Simulation summary

According to LAK on r2SCAN geometries, an In atom (bonded to 6 O; 3.02 Å from the defect) at interstitial H (charge +1; as a hydroxyl; nearest metals In at 2.6 Å, In at 2.7 Å, In at 2.8 Å, In at 2.9 Å and In at 3.0 Å) in amorphous In-Zn oxide (In:Zn = 2:1) (remark: such values missed their lab check, which had only other elements; a learned potential made the glass) has a ¹¹⁵In C_Q of 129 MHz. At the r²SCAN level, an In atom (bonded to 5 O; 3.39 Å from the defect) at an O vacancy (charge +2; the missing O was bonded to 1 In and 3 Zn; nearest metals Zn at 1.8 Å, In at 2.5 Å, Zn at 2.5 Å, Zn at 2.6 Å and In at 3.3 Å) in In-Zn-O in the amorphous phase (In:Zn at. ratio 1:2) (remark: such values missed their lab check, which had only other elements; a learned potential made the glass; includes a lasting rearrangement of the glass) shows a ¹¹⁵In C_Q of 242 MHz and an asymmetry parameter of the nuclear quadrupole interaction of 0.43. At the HSE06 on r2SCAN geometries level, an In atom (bonded to 6 O; to 5 O without the defect; 2.70 Å from the defect) at interstitial H (charge -1; as a hydroxyl; nearest metals In at 2.5 Å, Zn at 2.6 Å, In at 2.7 Å, In at 2.7 Å and Zn at 2.8 Å) in amorphous multicomponent oxide with In, Ga and Zn cations in a mole ratio of 1:2:1 (remark: such values missed their lab check, which had only other elements; a learned potential made the glass; it may ionize in a larger cell; metals trap two of the electrons, and in HSE06 such forms are almost never as stable as charge +1; includes a lasting rearrangement of the glass) shows a ¹¹⁵In C_Q of 251 MHz. According to r²SCAN, an In atom (bonded to 5 O; to 6 O without the defect; 2.82 Å from the defect) at an O vacancy (charge 0; the missing O was bonded to 4 In; nearest metals In at 1.9 Å, In at 2.1 Å, In at 2.3 Å, In at 2.8 Å and In at 3.9 Å) in am-In2O3 (remark: such values missed their lab check, which had only other elements; a learned potential made the glass; the structure isn't a minimum in HSE06; it may ionize in a larger cell) has a ¹¹⁵In C_Q of 293 MHz and an asymmetry parameter of the nuclear quadrupole interaction of 0.54. According to LAK on r2SCAN geometries, an In atom (bonded to 6 O; 3.66 Å from the defect) at an O vacancy (charge 0; the missing O was bonded to 1 In, 2 Ga and 1 Zn; nearest metals Ga at 1.8 Å, In at 1.8 Å, Zn at 2.5 Å, Ga at 2.5 Å and Ga at 3.5 Å) in amorphous multicomponent oxide with In, Ga and Zn cations in a mole ratio of 3:2:1 (remark: such values missed their lab check, which had only other elements; a learned potential made the glass) has a ¹¹⁵In C_Q of -115 MHz. According to LAK on r2SCAN geometries, an In atom (bonded to 5 O; 2.21 Å from the defect) at an O vacancy holding two H (charge 0; as two H on metals; the missing O was bonded to 3 In; nearest metals In at 1.8 Å, In at 2.2 Å, In at 2.3 Å, In at 3.1 Å and In at 3.3 Å) in In-Zn-O in the amorphous phase (In:Zn at. ratio 5:1) (remark: such values missed their lab check, which had only other elements; a learned potential made the glass; includes a lasting rearrangement of the glass) has a ¹¹⁵In C_Q of 279 MHz. At the HSE06 on r2SCAN geometries level, an In atom (bonded to 6 O at 2.07 to 2.35 Å) in a-InGaZnO4 obtained at a quenching rate of 3 K ps⁻¹ (pristine, quenched model 6) (remark: such values missed their lab check, which had only other elements; a learned potential made the glass) shows a ¹¹⁵In C_Q of -253 MHz. At the LAK on r2SCAN geometries level, an In atom (bonded to 4 O and 1 H; to 5 O without the defect; 2.02 Å from the defect) at an O vacancy holding one H (charge -1; as H on metal; the missing O was bonded to 3 In; nearest metals In at 2.0 Å, In at 2.1 Å, In at 2.3 Å, In at 3.1 Å and In at 3.3 Å) in amorphous multicomponent oxide with In, Ga and Zn cations in a mole ratio of 4:1:1 (remark: such values missed their lab check, which had only other elements; a learned potential made the glass; metals trap two of the electrons, and in HSE06 such forms are almost never as stable as charge +1; includes a lasting rearrangement of the glass) shows a ¹¹⁵In C_Q of 289 MHz. According to HSE06 on r2SCAN geometries, an In atom (bonded to 5 O at 2.09 to 2.21 Å) in In-Ga-O in the amorphous phase (In:Ga at. ratio 1:1) (pristine, quenched model 5) (remark: such values missed their lab check, which had only other elements; a learned potential made the glass) has a ¹¹⁵In C_Q of 88 MHz. At the LAK on r2SCAN geometries level, an In atom (bonded to 5 O; 3.90 Å from the defect) at an O vacancy (charge +2; the missing O was bonded to 1 In and 3 Ga; nearest metals Ga at 1.8 Å, Ga at 2.3 Å, In at 2.8 Å, Ga at 3.2 Å and Ga at 3.5 Å) in In-Ga-O in the amorphous phase (In:Ga at. ratio 1:2) (remark: such values missed their lab check, which had only other elements; a learned potential made the glass; the sign means little, as η is near 1) shows a ¹¹⁵In C_Q of -170 MHz. According to HSE06 on r2SCAN geometries, an In atom (bonded to 5 O; to 6 O without the defect; 2.36 Å from the defect) at an O vacancy (charge +2; the missing O was bonded to 2 In and 2 Zn; nearest metals In at 2.4 Å, In at 2.5 Å, Zn at 2.5 Å, Zn at 2.9 Å and Zn at 2.9 Å) in In-Zn-O in the amorphous phase (In:Zn at. ratio 1:3) (remark: such values missed their lab check, which had only other elements; a learned potential made the glass) has a ¹¹⁵In C_Q of 158 MHz. At the r²SCAN level, an In atom (bonded to 5 O; 2.60 Å from the defect) at an O vacancy with one H 2.5 Å away (charge -1; as H on metal; the missing O was bonded to 2 In, 1 Ga and 1 Zn; the metals nearest to the vacant site are In at 1.6 Å, Ga at 1.7 Å, Zn at 2.3 Å, In at 2.6 Å and In at 3.5 Å) in amorphous multicomponent oxide with In, Ga and Zn cations in a mole ratio of 2:3:1 (remark: such values missed their lab check, which had only other elements; a learned potential made the glass; metals trap two of the electrons, and in HSE06 such forms are almost never as stable as charge +1) shows a ¹¹⁵In C_Q of -208 MHz and an asymmetry parameter of the nuclear quadrupole interaction of 0.58.